Compound & Symmetry & System & Functional & Remark & Result & experiment \\
\hline
rhombohedral TaS2 (tantalum disulphide) & R-3m & atomically thin sheet, 1 ML & PBE+D3(BJ) & - & cleavage energy 0.56 J/m2 & - \\
cubic ordered Sn0.125Si0.375Ge0.5 & P-43m & neutral tin on the germanium site, 32-atom simulation cell & GGA-PBEsol & - & computed gap between filled and empty levels 0.174 eV & - \\
trigonal ordered MoS0.5Se1.5 & P3m1 & neutral sulfur on the selenium site (site 1 of 3), relative to the pure elements, supercell of 24 atoms & DFT-LDA & doubtful: it includes the strain energy of another functional's geometry & defect formation energy -0.52 eV & - \\
GeSi2N4 & P21/m & - & revPBE+D3 & doubtful: it includes the strain energy of another functional's geometry & energy of formation -0.79 eV/atom & - \\
ordered GaTe0.5Se0.5 & - & atomically thin sheet & r²SCAN & doubtful & electron affinity 4.04 eV & - \\
scheelite-type SrMoO4 & I41/a & (001) surface, 9.1 Å film & GGA-PBEsol & doubtful: it includes the strain energy of another functional's geometry & surface energy 0.47 J/m2 & - \\
Ca3CdC4O12 & P-1 & - & MACE-MPA-0 (machine-learned potential) & - & shear modulus (Hill average) 29.87 GPa; Young's modulus (Hill average) 79.12 GPa; highest zone-centre vibration of the computed cell 1487 cm⁻¹; Poisson's ratio (Hill average) 0.324; longitudinal speed of sound in a polycrystal 6.111 km/s; transverse speed of sound in a polycrystal 3.116 km/s & - \\
MnP-type vanadium monoarsenide & - & - & GGA-PBE & - & energy of formation -0.50 eV/atom & - \\
NiAl (nickel monoaluminide) & - & film, in (110) orientation,, ≈12-Å-thick layer & revPBE & - & density of states within about 0.2 eV of the Fermi level 0.477 states/eV per atom & - \\
LaRhGe3 & I4mm & (100) surface, 8.8 Å film & LDA+SOC & - & density of states within about 0.2 eV of the Fermi level 0.495 states/eV per atom & - \\
2H-SnS2 & P-3m1 & sheet, 4 layers & HSE06@PBE & - & ionization energy 7.30 eV & SnS2 (P-3m1): ionisation energy = 6.54 eV \\
trigonal ZnS (zinc monosulfide) & P3m1 & - & r²SCAN & - & lattice constant a 3.809 Å; lattice constant c 24.90 Å & - \\